DFT results

(100)-oriented orthorhombic In2O12W3 surface, 13.5 Å thick film by optB86b-vdW (remark: doubtful: it includes the strain energy of another functional's geometry) → surface formation energy 0.4 J/m^2
CaIrInGa2Al in Pmma, (001) surface, 21.3 Å film by OFR2 (remark: doubtful: it includes the strain energy of another functional's geometry) → surface formation energy 1.1 J/m^2
(001)-oriented AgW6 surface in C2/m, No. 12, 10.5 Å thick film by DFT (PBEsol) → surface formation energy 4.4 J/m^2
(11-20)-oriented Ni3Pd surface in R-3m, No. 166, 6.4 Å thick film by PET-OMat-S (machine-learned potential) → surface formation energy 1.9 J/m^2
InAl2B2As5 in Cm, (010) surface, 3.8 Å film by SevenNet-0+D3(BJ) (machine-learned potential) → surface formation energy 0.6 J/m^2
(001)-oriented Si10VW4 surface in Fmmm, No. 69, 11.3 Å thick film by N12 (remark: doubtful: it includes the strain energy of another functional's geometry) → surface formation energy 2.8 J/m^2
(010)-oriented Cd2ORb2Se2 surface in C2/m, No. 12, 10.6 Å thick film by r2SCAN meta-GGA → surface formation energy 0.5 J/m^2
(11-20)-oriented ordered PbS0.5Te0.5 surface in R3m, No. 160, 6.4 Å thick film by MS0 (remark: doubtful: it includes the strain energy of another functional's geometry) → surface formation energy 0.3 J/m^2
(001)-oriented ordered Ta0.5Nb0.5C surface in I41/amd, No. 141, 6.7 Å thick film by vdW-DF (remark: doubtful: it includes the strain energy of another functional's geometry) → surface formation energy 1.5 J/m^2
(100)-oriented In5Ti2Zr surface in I4/mmm, No. 139, 4.3 Å thick film by r2SCAN meta-GGA → surface formation energy 1.3 J/m^2
(100)-oriented Al3As3Ga2Sb2 surface in I-4m2, No. 119, 6.2 Å thick film by PET-MAD-S 1.6 (machine-learned potential) → surface formation energy 0.7 J/m^2
(010)-oriented CSi3Sn surface in Imm2, No. 44, 5.6 Å thick film by r2SCAN meta-GGA → surface formation energy 1.3 J/m^2